DFT results

Task: estimate the PBEsol result for Pt₂CaB₂C (I4/mmm).
Answer: resistivity times mean free path, ρλ (in the basal plane) 26.16 10⁻¹⁶ Ω m², resistivity times mean free path, ρλ (along c) 27.24 10⁻¹⁶ Ω m², Poisson's ratio (Hill average) 0.331, longitudinal speed of sound in a polycrystal 5.395 km/s, transverse speed of sound in a polycrystal 2.710 km/s and elastic Debye temperature 387.4 K

Q: What does PBEsol give for the Ca-Cu-Ag compound Ca₃CuAg₂ (P4/mmm)?
A: The resistivity times mean free path, ρλ (in the basal plane) is 9.579 10⁻¹⁶ Ω m², the resistivity times mean free path, ρλ (along c) is 9.672 10⁻¹⁶ Ω m², the Poisson's ratio (Hill average) is 0.311, the longitudinal speed of sound in a polycrystal is 3.749 km/s, the transverse speed of sound in a polycrystal is 1.962 km/s and the elastic Debye temperature is 229.3 K.

Q: What does PBEsol give for the Ta-Sn compound Ta₂Sn (I4/mmm)?
A: The resistivity times mean free path, ρλ (in the basal plane) is 17.56 10⁻¹⁶ Ω m² and the resistivity times mean free path, ρλ (along c) is 13.64 10⁻¹⁶ Ω m².

Q: What does PBEsol give for Pd5In (P-62m)?
A: The resistivity times mean free path, ρλ (in the basal plane) is 8.621 10⁻¹⁶ Ω m², the resistivity times mean free path, ρλ (along c) is 14.92 10⁻¹⁶ Ω m², the Poisson's ratio (Hill average) is 0.365, the longitudinal speed of sound in a polycrystal is 4.665 km/s, the transverse speed of sound in a polycrystal is 2.150 km/s and the elastic Debye temperature is 290.6 K.